Simulation summary

The band of the torsion of NH2 bonded to Si (mixed with the wag of NH2 bonded to Si; bend of NH bonded to two Si; one mode per cell) at the reacting site after the step N-HfCl(NH2)2* + NH3 → N-Hf(NH2)3* + HCl (earlier: HfCl4 binds at N-H and loses Cl as HCl, then NH3 replaces the grafted group's Cl with NH2, releasing HCl (twice)) on β-phase Si3N4 (0001) surface with areal densities of 6.0 NH2/nm² and 6.0 NH/nm² (cell area 1.5 nm²) was studied in rev-vdW-DF2 (remark: such values missed their lab check in r2SCAN+rVV10; the product may have lower forms; less sure, as it couples to atoms that were held), where its harmonic vibrational wavenumber ν̃ equals 725 1/cm. Within r²SCAN on HSE06 geometries, Au on Si's site next to interstitial Mn in diamond cubic Si (Fd-3m) (charge +1, spin 3/2, about C3v symmetry, nucleus: Au with 4 Si at 2.34 to 2.50 Å and 1 Mn at 2.57 Å, part of the defect, 2.57 Å from the atom with the most spin) (remark: transition-metal guests' couplings missed their lab check; may be spin-contaminated; sensitive to the k-mesh; the orbital term is left out, and may be large) is found to have a ¹⁹⁷Au Fermi contact term a_iso of 24.7 MHz and an axial hyperfine constant b of the ¹⁹⁷Au nucleus (where A∥ = a + 2b) of 2.70 MHz. Within r2SCAN meta-GGA, an O atom (bonded to 3 Ga and 1 Zn; 2.92 Å from the defect) at interstitial H (charge +1; as a hydroxyl; nearest metals Zn at 2.5 Å, Ga at 2.5 Å, Ga at 2.6 Å, Zn at 2.6 Å and Ga at 2.7 Å) in amorphous oxide with a metal composition of In:Ga:Zn = 1:4:1 (remark: not checked against measurements; a learned potential made the glass; without the cell's charged background, about 0.2 eV higher per unit of positive charge; with the core hole its sign may differ) is found to have an initial-state O 1s core-level shift (CLS) from the mean O binding energy in the defect-free film of -0.12 eV and a defect-induced initial-state shift in the O 1s binding energy of the same atom of -0.03 eV. inward P diffusion at Mo(110) (phosphorus coverage 1.8 nm⁻², from the most favorable site on the surface to the most favorable one at most 2.15 Å beneath it) was studied in BEEF-vdW on rescaled rev-vdW-DF2 geometries (remark: not checked against measurements; the saddle leads to a state with a displaced host atom), where its overall activation energy (no ZPE) equals 6.30 eV. Within harmonic transition-state theory on r²SCAN+rVV10//rev-vdW-DF2, the reaction Ru(dmbd)(CO)3* → Ru(dmbd)(CO)2* + CO* on Ru(10-15) precovered with 1.2 dmbd per nm² (1.69 nm² cell, dmbd: 2,3-dimethylbutadiene) (remark: the same calculation in rev-vdW-DF2 missed its lab check on clean surfaces' barriers; only an estimate, as no saddle converged; may be too fast, as any rise to the separated fragments isn't counted) is found to have a log₁₀ of the reaction probability per gas-surface collision at 300 °C, without blocking by the layer of 0.0. Within DFT (PBEsol), the band of the torsion of OH bonded to Zr (one mode per cell) at the reacting site before the step Zr-O-H* + Hf(NMe2)4 → Zr-O-Hf(NMe2)3* + HNMe2 (earlier: ZrCl4 binds at O-H and loses Cl as HCl, then H2O replaces the grafted group's Cl with OH, releasing HCl (three times)) on α-cristobalite SiO2(101) with 4.9 single silanols per nm² (1.6 nm² cell) (remark: such values missed their lab check in r2SCAN+rVV10; less sure, as it couples to atoms that were held) is found to have a harmonic vibrational wavenumber ν̃ of 412 1/cm. An O atom (bonded to 1 In, 1 Ga and 1 Zn; 2.82 Å from the defect) at interstitial H (charge +1; as a hydroxyl; nearest metals In at 2.6 Å, Zn at 2.7 Å, In at 2.8 Å, Zn at 2.9 Å and In at 3.0 Å) in amorphous oxide with a metal composition of In:Ga:Zn = 1:2:1 was studied in r2SCAN meta-GGA (remark: such values missed their lab check; a learned potential made the glass), where its ¹⁷O C_Q equals 4.60 MHz and its electric field gradient asymmetry parameter equals 0.66. Within r²SCAN+rVV10//rev-vdW-DF2, CH3C(CH2)CH2* → CH3C(CH)CH2* + H* on Al/Cu-terminated η2-CuAl(001) (axes b < c < a) (remark: the same calculation in rev-vdW-DF2 missed its lab check) is found to have a transition-state energy relative to the adsorbed reactant of 1.55 eV. Within rev-vdW-DF2, a single Zn-for-Ni substitution 1.4 Å under the terminating Al plane of NiAl(100) (remark: this method missed its lab check on pure metals; the clean slab may be magnetic) is found to have a Zn-on-Ni substitutional formation energy E_form with chemical potentials from the elemental solids (Ni ferromagnetic) of 1.52 eV. Within DFT (PBEsol), site-exchange disorder in Al3Ti (titanium trialuminide) (I4/mmm) (D0₂₂, LRO parameter 0.00 on a scale from 0 (random) to 1 (ordered), ferromagnetic initial moments) (remark: a cell changed shape, which a film might not allow; relaxed without spin) is found to have a ρ of 3.34 g cm⁻³ and a relative volume difference from the pristine crystal with the same number of sites (uncertain by 0.5 percentage points or more) of 2.9 %. Al(CH3CH(CH2)CH3)2(iPr-amd) adsorbed on Al/Cu-terminated θ-CuAl2(101) (iPr-amd: N,N'-diisopropylacetamidinate) was studied in rev-vdW-DF2, where its Al–N bond length in the adsorbate equals 2.11 Å and its maximum C–N bond distance in the adsorbate equals 1.50 Å. Within PBEsol at r²SCAN's lattice, the N_O–Si_Hf pair in ordered Hf0.5Zr0.5O2 (Pc) (polar orthorhombic phase, Hf and Zr in alternate (001) planes, charge +2, at a 4-fold site of O, C1 symmetry, local vibrational mode: the 2nd highest of 4) (remark: its lab check passed, but had no case like this) is found to have an ω_harm of 882 1/cm. Within DLPNO-CCSD(T)/CBS//B3LYP-D4 plus ωB97M-V/SMD solvation, OH⁻-induced splitting of GeH2F-SiH3 (SiGe model cluster) at its Ge–Si bond under aqueous conditions (3 additional explicit water molecules, 1 M etchant, associative mechanism) (remark: this method missed its lab check; no saddle was found, so a constrained structure stands in for it) is found to have a ΔG_TS2 relative to the free reactants (Ge-Si breaking, T = 25 °C) of 90.1 kJ mol⁻¹ and a TS3 free energy referenced to the free reactants (Ge-O bond making, 25 °C) of 85.2 kJ mol⁻¹. Within r²SCAN ΔSCF on r²SCAN+rVV10 geometries, an F atom (bonded to Cl; accepting an H bond from O; one of 3 alike) of intact adsorbed ClF3 on (OH + H)/Si0.5Ge0.5(100) (Si–OH and Ge–H on each dimer, alternate sides of the row) (coverage = 0.82/nm2) (remark: not checked against measurements; one random arrangement of the alloy; at best metastable, as a reacted form is lower) is found to have an initial-state term of the F 1s core-level binding-energy shift relative to F with an Cl neighbour in gaseous ClF3, averaged over 3 such atoms of -2.16 eV. Within r2SCAN meta-GGA, a freestanding 2.8-nm-thick (001)-oriented thin film of Al3Zr (zirconium trialuminide) (I4/mmm) (D0₂₃, 19 layers, double-sided Al termination with the cleavage plane 2.14 Å above the next Al/Zr layer, 300 K, conduction along [010], sphere-projected per atom) is found to have a fraction of the ballistic conductance carried by layer 1 from the top (Al) of 6.9 %, a fraction of the ballistic conductance carried by layer 2 from the top (Al) of 1.4 %, a fraction of the ballistic conductance carried by layer 3 from the top (Zr) of 12.5 %, a fraction of the ballistic conductance carried by layer 4 from the top (Al) of 2.9 %, a fraction of the ballistic conductance carried by layer 5 from the top (Zr) of 10.5 % and a fraction of the ballistic conductance carried by layer 6 from the top (Al) of 1.3 %. A C atom (bonded to 2 H, C and Si) of intact adsorbed (3-aminopropyl)triethoxysilane on hydroxylated (-111) surface of monoclinic ZrO2 with 4.5 bridging OH groups per nm² (coverage = 0.75/nm2) was studied in r²SCAN on r²SCAN+rVV10 geometries (remark: a bond of the surface opens), where its ground-state Bader charge of C equals -0.69 e, its net Bader charge of the core-ionized carbon atom, core-hole charge included equals -1.39 e and its change in adsorbate Bader electron population from the ground state to the core-hole state (overestimates electron transfer) equals 0.10. a shorted capacitor of tetragonal (P4mm) PbZr0.5Ti0.5O3 (001) between V(001) electrodes (17 cation planes thick, ending in PbO, ordered alloy, bcc V strained to fit the film, single domain) was studied in RPBE on r²SCAN+rVV10 geometries (remark: the same calculation in r2SCAN+rVV10 missed its lab check; the electrode is strained by up to 5.3%; an interface reacted; includes any change in the interface's bonding), where its Φ_n(P away from electrode) − Φ_n(P toward electrode) equals 0.35 eV. Ge on Al's site next to La on Al's site in alpha-Al2O3 (R-3c) (in its lowest form at each charge) was studied in DD-r²SCAN (remark: not checked against measurements), where its lowest principal value of the elastic dipole tensor for q = +1, E_F = E_VBM (positive = expansive) equals 26.5 eV, its median eigenvalue of P_ij for q = +1 and E_F = E_v (positive = lattice expansion) equals 36.0 eV and its P_max(q = +1, E_F = E_VBM), largest eigenvalue of the elastic dipole tensor (positive = expansion) equals 36.0 eV. Within ωB97X-D3(BJ), the gas-phase reaction MoCl5 + Si(OSiH3)3 → MoCl4 + SiCl(OSiH3)3 (second reactant: a molecular model of an E′ centre, which is a threefold Si with an unpaired electron; surface modeled: silica) is found to have a reaction entropy change ΔS at 298 K and a pressure of 1 bar of -18.1 J/(mol K). Within r2SCAN meta-GGA, Ru_Ga in GaAs (gallium arsenide) (global-minimum configuration found for each charge state) (remark: the spin is unsure) is found to have a lowest principal value of the elastic dipole tensor for q = -1, E_F = E_VBM (positive = expansive) of -4.8 eV, a median eigenvalue of P_ij for q = -1 and E_F = E_v (positive = lattice expansion) of 1.5 eV and a P_max(q = -1, E_F = E_VBM), largest eigenvalue of the elastic dipole tensor (positive = expansion) of 1.5 eV. Sr on Hf's site next to W on Hf's site in monoclinic HfO2 (P21/c) (charge -1, spin 1/2, about C1 symmetry) was studied in r²SCAN on HSE06 geometries, where its net spin magnetization summed over all Hf sites equals 0.04 electrons, its net spin magnetization summed over all O sites equals 0.24 electrons, its net spin magnetization summed over all Sr sites equals 0.00 electrons and its net spin magnetization summed over all W sites equals 0.72 electrons. Y_Mo in Mo2N (dimolybdenum nitride) (I4_1/amd) was studied in optB86b-vdW on r²SCAN geometries (remark: not checked against measurements; the host's order may not be its lowest; the perfect host can distort, which makes this less sure; may not be converged with the cell's size), where its Y impurity formation energy, referenced to bulk Y and bulk Mo equals -1.19 eV. Ar_i in rutile magnesium fluoride (P4_2/mnm) was studied in r2SCAN meta-GGA (remark: the guest may have taken a host atom's site; this charge state isn't settled), where its Q_Bader(Ar), q = +1 equals -0.01 e. Within RPBE on rescaled r²SCAN geometries, a freestanding 0.59-nm-thick (001)-oriented thin film of TaAs (tantalum arsenide) (I4_1md) (4 atomic layers thick, inequivalent surfaces, Ta-terminated top covered by an ordered fluorine overlayer at 8.4 atoms nm⁻², T = 300 K, current ∥ the more conductive in-plane ⟨100⟩ axis) (remark: not checked against measurements) is found to have a ballistic conductance per width G/W at -0.2 eV relative to the Fermi level of 3.70 G₀/nm, a ballistic conductance per width G/W at -0.1 eV relative to the Fermi level of 4.12 G₀/nm, a ballistic conductance per width G/W at +0.1 eV relative to the Fermi level of 4.97 G₀/nm and a ballistic conductance per width G/W at +0.2 eV relative to the Fermi level of 4.31 G₀/nm. Within B3LYP-D4/C-PCM, the intermediate in the aqueous oxidation of the Si-H bond of SiH(SiH3)2-H (a cluster model of silicon) by H2O2 (2 further explicit waters, etchant at 1 mol/L, multistep oxidation; at this point: adduct) is found to have a silicon–hydrogen separation along the bond to the leaving group of 1.563 Å, a Si-O bond length (entering group) of 2.000 Å and an angle subtended at the central atom by the added group and the leaving group of 172 deg. Within r2SCAN meta-GGA, an In atom (bonded to 6 O at 2.10 to 2.32 Å) in amorphous oxide with a metal composition of In:Ga:Zn = 10:1:1 (pristine, quenched model 6) (remark: such values missed their lab check, which had only other elements; a learned potential made the glass) is found to have a ¹¹⁵In NQCC (C_Q) of 211 MHz and an electric field gradient asymmetry parameter of 0.69. Sc in place of one Al atom in the top plane of the Al-terminated Al3Ta(110) surface was studied in rev-vdW-DF2, where its h_Sc above the clean-surface top atomic plane equals 0.48 Å, its Sc off-centering distance equals 0.48 Å, its r(Sc–nearest Al) equals 2.82 Å, its r(Sc–nearest Ta) equals 3.07 Å, its atoms-in-molecules (AIM) charge of scandium equals 1.15 e and its maximum displacement of the host atoms equals 0.14 Å. NO on S's site in free-standing monolayer 1T-SnS2 was studied in r²SCAN+rVV10 (remark: a lower bound, as the guest's own compounds aren't counted; not checked against measurements), where its neutral-defect formation energy (tin-rich, N from gaseous N2, O from gaseous O2) equals -0.11 eV and its neutral-defect formation energy (sulfur-rich, N from gaseous N2, O from gaseous O2) equals 0.58 eV. Within r2SCAN meta-GGA, an In atom (with a share of the trapped electrons; neighbours O at 2.09, 2.22, 2.26, 2.45 and 2.47 Å; nearest metal Zn at 2.65 Å; 5.4 Å from the defect) at an O vacancy holding one H (charge -1; as H on metal; the missing O was bonded to 1 Ga and 3 Zn; nearest metals Ga at 1.8 Å, Zn at 1.9 Å, Zn at 2.5 Å, Zn at 2.9 Å and Zn at 3.3 Å) in amorphous In-Ga-Zn oxide (In:Ga:Zn = 2:1:3) (remark: a learned potential made the glass; it may ionize in a larger cell; metals trap two of the electrons, and in HSE06 such forms are almost never as stable as charge +1) is found to have an additional s electron count in the atom's sphere compared with its defect-free value of 0.14. Within r2SCAN meta-GGA, the Cd_In–Si_In pair in InP (indium phosphide) (charge 0, Cs symmetry, local vibrational mode: the 4th highest of 8 found about its light atoms, mostly of atoms other than the defect's Si, in a phonon gap) (remark: further local modes may be missing) is found to have a fraction of the mode's kinetic energy on a P atom 2.32 Å from the defect's Si atom (larger fraction of 2 such atoms) of 0.33, a fraction of the mode's kinetic energy on a P atom 2.32 Å from the defect's Si atom (smaller fraction of 2 such atoms) of 0.29, a kinetic energy fraction of the mode localized on a P neighbor at 2.31 Å from the defect Si of 0.10, a kinetic energy fraction of the mode localized on a P neighbor at 2.28 Å from the defect Si of 0.08 and a fraction of the mode's kinetic energy on a nearby In atom of 0.02. Within r²SCAN+rVV10//rev-vdW-DF2, the reaction Ni(CH2CHCH2)(Cp)* → Ni(CH2CCH2)(Cp)* + H* on Ni-terminated δ-Ni2Si(100) (axes b < a < c) precovered with 2.9 N(CH3)2 per nm² (surface cell area 1.05 nm²) (remark: the same calculation in rev-vdW-DF2 missed its lab check on clean surfaces' barriers; the layer rearranges into a higher form than its reference, and a lower one may exist; an adsorbate's ring lies on the surface, and has nearly left its metal) is found to have a transition-state energy relative to the adsorbed reactant of 1.04 eV. Within r2SCAN meta-GGA, an O atom (bonded to 4 Zn; 2.53 Å from the defect) at an O vacancy (charge +2; the missing O was bonded to 1 In and 2 Zn; nearest metals In at 2.1 Å, Zn at 2.3 Å, Zn at 2.4 Å, Zn at 3.1 Å and Zn at 3.1 Å) in amorphous In-Zn oxide (In:Zn = 1:5) (remark: such values missed their lab check; a learned potential made the glass) is found to have a ¹⁷O C_Q of -1.69 MHz and an electric field gradient asymmetry parameter of 0.47.